Calculations on LuInTa2O8 (space group P2) with r2SCAN+D3(BJ) (remark: doubtful: it includes the strain energy of another functional's geometry) yield an InTaO4–LuTaO4 mixing energy (P2/c endmembers as reference) of 10.05 meV atom⁻¹.